Formula	Space group	Case	Functional	Strain-induced change in total energy [meV/atom]	Axial stress under uniaxial loading (tensile positive) [GPa]
CdAs2O6	P-31m	+2.25% strain along [0001], no Poisson relaxation	DFT (PBEsol)	2.444	3.535